Formula, Space group, System, Method, Remark, Result
CuAu-I ordered In₀.₅Ga₀.₅As, -, "As-on-In antisite defect (As_In), chemically ordered alloy, most stable configuration at every charge state", DFT-HSE06, not checked against measurements, "change in formation energy at a hydrostatic volume change of -1.5% (charge +2, Fermi level at the valence band top) -16 meV; change in formation energy at a hydrostatic volume change of +1.5% (charge +2, Fermi level at the valence band top) 13 meV; change in formation energy at -2% biaxial strain in the (001) plane (charge +2, Fermi level at the valence band top) 160 meV; change in formation energy at +2% biaxial strain in the (001) plane (charge +2, Fermi level at the valence band top) -72 meV; change in formation energy at -1% strain under uniaxial stress along [100] of the tetragonal cell (charge +2, Fermi level at the valence band top) 115 meV; change in formation energy at +1% strain under uniaxial stress along [100] of the tetragonal cell (charge +2, Fermi level at the valence band top) 34 meV"
monoclinic HfO₂, P2₁/c, "N replacing O (N_O), ground-state configuration in each charge state", DFT-HSE06, the supercell may bias an open shell's anisotropy; not checked against measurements, "change in formation energy at a hydrostatic volume change of -1.5% (charge +4, Fermi level at the valence band top) 166 meV; change in formation energy at a hydrostatic volume change of +1.5% (charge +4, Fermi level at the valence band top) -197 meV; change in formation energy at -2% biaxial strain in the (001) plane (charge +4, Fermi level at the valence band top) -177 meV; change in formation energy at +2% biaxial strain in the (001) plane (charge +4, Fermi level at the valence band top) -158 meV; change in formation energy at -1% strain under uniaxial stress along [100] (charge +4, Fermi level at the valence band top) -9 meV; change in formation energy at +1% strain under uniaxial stress along [100] (charge +4, Fermi level at the valence band top) 2 meV"